First-principles data

When the Ti + Ba system (two neutral atoms in free space) (lowest electronic state found, the interaction energy over the bare nuclei's repulsion) is calculated with scalar-relativistic r2SCAN (remark: not checked against measurements; r2SCAN's free Ti atom has a configuration that isn't the lowest in CCSD(T)), the screening function at an interatomic distance of 1 Å is 0.00982, the screening function at an interatomic distance of 1.1 Å is 0.00709, the screening function at an interatomic distance of 1.2 Å is 0.00518, the screening function at an interatomic distance of 1.3 Å is 0.00378, the screening function at an interatomic distance of 1.4 Å is 0.00272 and the screening function at an interatomic distance of 1.5 Å is 0.00194. We ran DFT-LDA on a parallel-aligned BN homobilayer undergoing in-plane interlayer translation from Ab Bc to Ab Ca registry (under a vertical pressure of 2 GPa, sites lettered from the bottom, anions in capitals) (remark: not checked against measurements) and found that its lattice parameter fixed to that of the isolated monolayer is 2.489 Å, its Δ(V_vac,top − V_vac,bottom) is -441.2 mV, its switchable out-of-plane polarization P_2D (half the absolute change in dipole per area) is 1.953 pC/m, its activation energy for interlayer sliding is 7.58 meV per unit cell, its sliding barrier per area ΔE/A is 1.412 meV/Å² and its peak shear stress between the layers is 489 MPa. When the Al(110) surface carrying 1.1 adsorbed bromine atoms per nm², with no termination before adsorption (0.90 nm² cell) is calculated with r2SCAN+rVV10, the number of broken back bonds per cell is 0.0. When Hg on the Hf site (Hg_Hf) in baddeleyite-type HfO2 (net spin 0 μB at charge 0 and 1 μB at charge -1) is calculated with r²SCAN (remark: a lower electronic state was found; such energies were too low in their lab check), the vertical emission energy for radiative electron capture at charge state 0 is 0.28 eV. When the surface reaction Rh(CH2CHCH2)(CO)2_ads → Rh(CO)2_ads + CH2CHCH2_ads over Rh(211) is calculated with harmonic transition-state theory on r2SCAN+rVV10//rev-vdW-DF2 (remark: the same calculation in rev-vdW-DF2 missed its lab check on barriers; an earlier saddle may be higher; the slab's lower magnetic state isn't used), the log10 of the rate constant of the forward reaction in s⁻¹ at 200 °C is 12.2, the log10 of the rate constant of the forward reaction in s⁻¹ at 300 °C is 12.4, the log10 of the rate constant of the forward reaction in s⁻¹ at 400 °C is 12.5, the 300 °C reverse rate constant per site at unit coverages, log10(k/s⁻¹) is 8.5 and the log10 of the reactive sticking coefficient at 300 °C is 0.0. When ThCr2Si2-type ScCo2Si2 is calculated with LAK (remark: not checked against measurements), the resistivity–mean free path product for transport along a, constant-λ approximation is 18.2 ×10⁻¹⁶ Ω m², the (ρ₀λ)_c, constant mean free path is 10.5 ×10⁻¹⁶ Ω m² and the orientation-averaged ρ₀λ figure of merit in the constant-mean-free-path approximation is 14.7 ×10⁻¹⁶ Ω m². We ran r2SCAN with half a core hole on an O atom (neighbours Ga at 1.82 Å (which has 5 O), In at 2.03 Å (6 O), Zn at 2.25 Å (5 O)) in amorphous InGaZnO4 (defect-free, quenched sample 5, 1 eV broadening, energy scale calibrated to ZnO's measured peak) (remark: such values missed their lab check; a learned potential made the glass) and found that its O K-edge onset energy (σ = 0.25 Mb) is 531.50 eV, its center of gravity of the O K-edge absorption from 528 to 548 eV is 538.74 eV, its O K-edge XANES peak energy (peak 1 of 2) is 534.2 eV and its photon energy of O K-edge absorption peak 2 of 2 is 538.7 eV. When the gas-phase dissociative ionization e⁻ + aniline → Ph⁺ + NH2 + 2 e⁻ is calculated with r2SCAN-D4//ωB97X-D3(BJ), the thermodynamic energy threshold E_thr at 0 K is 12.41 eV. When an In atom (neighbours O at 2.08, 2.13, 2.17, 2.18, 2.25 and 2.36 Å; nearest metal Ga at 2.98 Å; 6.02 Å from the defect) at an O vacancy holding one H (charge 0; as H on metal; the missing O was bonded to 2 In and 1 Ga; nearest metals Ga at 1.6 Å, In at 2.2 Å, In at 2.7 Å, Ga at 3.1 Å and Ga at 3.4 Å) in amorphous In-Ga-O with In:Ga = 1:2 is calculated with LAK on r2SCAN geometries (remark: a learned potential made the glass; this form is never the stable one in HSE06), the spin-up minus spin-down s-electron count in the atomic PAW sphere is 0.009 electrons, the p spin population ρp inside the atom's PAW sphere is 0.006 electrons and the atomic d spin population ρd within the PAW radius is 0.002 electrons. When cyclo[C(CHCH)CHCHCHCH] adsorbed on Al/Co-terminated CoAl(110) is calculated with r2SCAN+rVV10//rev-vdW-DF2 (remark: the same calculation in rev-vdW-DF2 missed its lab check; the slab's lower magnetic state isn't used), the ΔE_form (ref. CH4(g) and H2(g)) is 7.31 eV. When the polar dissociation of an isolated C2F5 molecule to C2F4⁺ and F⁻ by electron impact (parent molecule: pentafluoroethyl radical) is calculated with r2SCAN-D4//ωB97X-D3(BJ) (remark: not checked against measurements), the thermodynamic energy threshold E_thr at 0 K is 9.60 eV. When the reaction of SiBr4 with HCOOH to form SiBr3OCHO and HBr in the gas phase is calculated with PBE0-D3(BJ)//ωB97X-D3(BJ) (remark: the same calculation in ωB97M-V missed its lab check on activation energies; part of the path wasn't followed, so the barrier may be higher), the ΔH‡(298 K) relative to separated reactants on the singlet surface is 66.5 kJ/mol. When an added hydrogen atom in amorphous Ti37Al27C36 (in one cell, at the highest saddle of the easiest endless path, with nearby atoms Al 1.69, Ti 1.86, Al 2.01 Å away) is calculated with r²SCAN (remark: a learned potential made the glass), the AIM charge of H is -0.88 e, the estimated partial volume per H atom is 1.4 Å^3 and the largest shift in a host atom's position (one aluminum atom) is 0.49 Å. When the band of the O-H stretch of weakly hydrogen-bonded OH bonded to Si (one mode per cell) at the reacting site before the step O-H* + Si(nPr)Cl3 → O-Si(nPr)Cl2* + HCl on α-cristobalite SiO2(101) with 4.9 single silanols per nm² (1.6 nm² cell) is calculated with GGA-PBEsol (remark: not checked against measurements), the out-of-plane IR intensity per cell is 15 km/mol. When the reaction Ru(tmm)(CO)3 → C7H5O3Ru* + H* (by C-H scission; Ru(tmm)(CO)3 = tricarbonyl(trimethylenemethane)ruthenium) at a full inhibitor layer of trimethoxy(propyl)silane (bound by Si(nPr)(OMe)3 → SiC5H13O2* + CH2O* + ½ H2; 2.0 per nm²) on bare W(110) surface (1.48 nm² cell) is calculated with r2SCAN+rVV10 (remark: an unconfirmed saddle; the inhibitors move aside, over an unknown barrier), the qB(reacting W, TS) from Bader charge analysis is 0.38 e, the qB(reacting C, TS) from Bader charge analysis is -0.36 e and the qB(reacting H, TS) from Bader charge analysis is -0.17 e. We ran r2SCAN + T-matrix and Boltzmann transport on the O interstitial (O_i) in 3C-SiC (F-43m) (neutral, 1e20 defects/cm³) (remark: this method missed its lab check; rough, as an atom is too loosely held to be harmonic) and found that its lattice thermal conductivity at 300 K with defect scattering from force-constant changes only (defect mass neglected) is 182 W m-1 K-1. We ran r2SCAN+rVV10//rev-vdW-DF2 on the reaction Ru(MeCp)* → Ru(cyclo[C(CH2)CHCHCHCH])* + H* on Ru(0001) (remark: this method puts whole depositions too far uphill) and found that its energy change of the surface reaction, each species adsorbed on its own is -0.21 eV. When (0001)-oriented wurtzite AlN between short-circuited niobium-terminated NbN(111) electrodes (8 cation planes thick, rock-salt NbN strained to fit the film, abrupt single-domain model) is calculated with r2SCAN+rVV10 (remark: the same calculation in HSE06 missed its lab check; an electrode reconstructed), the electron injection barrier at the electrode from which the polarization points away is 2.78 eV, the EC − EF at the interface that the polarisation points towards is 2.25 eV, the φBp at the interface where P points from the electrode into the film is 2.14 eV and the Φp (P pointing toward the interface) is 2.66 eV. We ran HSE06 on r2SCAN geometries on the undissociated screw dislocation in InAs (F-43m) (Burgers vector 1/2⟨110⟩, line along ⟨110⟩, core structure: shuffle set, in the middle of a six-membered ring, dipole array with cores 21 Å apart) (remark: the same calculation in r2SCAN missed its lab check; the cell has little or no gap, so it may not be converged; the lowest core is split in two, so its energy depends on the cell) and found that its ΔE_core per unit dislocation length, referenced to the core configuration most stable in r2SCAN is 0.027 eV/Å. When S on Si's site next to interstitial Cl in diamond cubic Si (Fd-3m) (charge 0, spin 1/2, about Cs symmetry, nucleus: Cl with 1 Si at 2.09 Å, part of the defect, 2.76 Å from the atom with the most spin) is calculated with HSE (remark: the isotropic part lacks core polarization; in a test radical the isotropic part was over 25% off the all-electron value), the ³⁵Cl A-tensor eigenvalue with the smallest absolute value is 77.7 MHz, the chlorine-35 hyperfine interaction principal value of second-largest magnitude is 82.8 MHz and the largest-magnitude principal value of the ³⁵Cl hyperfine tensor is 83.7 MHz. We ran RPBE ΔSCF on r2SCAN+rVV10 geometries on a surface Ir atom (bonded to 9 Ir, and to C of the adsorbate; 0.2 Å above the adsorbate-free surface's top heavy atom; one of 2 alike) beside intact adsorbed aniline on pristine Ir(111) (coverage 0.98 per nm²) (remark: its lab check passed, but had no case like this) and found that its Fermi-referenced Ir 4f7/2 XPS binding energy calibrated to a single measured peak is 60.42 eV and its ΔBE(Ir 4f7/2) vs. the substrate peak is -0.39 eV. We ran r2SCAN+rVV10 on a free-standing (011) film of 8 cation layers cut from polar orthorhombic (Pca21) ZrO2 (polar axis c, with 3 × (O added as a peroxide) on each face per 38 Å² cell) (remark: not checked against measurements) and found that its relaxation of the metal-layer spacing d_1,2 compared with the bulk crystal (first layer on the positive side of the polarization) is -7.1 %, its relaxation of the metal-layer spacing d_2,3 compared with the bulk crystal (first layer on the positive side of the polarization) is 5.3 %, its relaxation of the metal-layer spacing d_3,4 compared with the bulk crystal (first layer on the positive side of the polarization) is -1.2 %, its relaxation of the metal-layer spacing d_4,5 compared with the bulk crystal (first layer on the positive side of the polarization) is 2.6 %, its relaxation of the metal-layer spacing d_5,6 compared with the bulk crystal (first layer on the positive side of the polarization) is -1.6 % and its relaxation of the metal-layer spacing d_6,7 compared with the bulk crystal (first layer on the positive side of the polarization) is 8.1 %. We ran r2SCAN+rVV10 on an inhibitor layer of benzotriazole (bound by benzotriazole → C6H5N3*) on bare Mo(110) (1.54 nm² cell) (remark: this method missed its lab check on layers' densities and losses; sensitive to the site) and found that its number of molecules per unit area at saturation (until sites run out or further molecules gain over 2.2 eV less than the first) is 2.0 molecules per nm². When the gas-phase reaction Nb(iPr)F4 → NbF4 + iPr is calculated with CCSD(T)//PBE0-D3(BJ) (remark: not checked against measurements), the BDE at 298 K is 217.7 kJ/mol.